First-principles data

Tl3Sc3Te2Se4 (C2/m), temperature: 900, bands: hse06, carriers: electrons, doping: 19 by phonons at Γ and the response to a field (r2SCAN) → zero-frequency dielectric constant ε(0) given to AMSET 30.8, effective polar optical phonon energy ħω_po 16 meV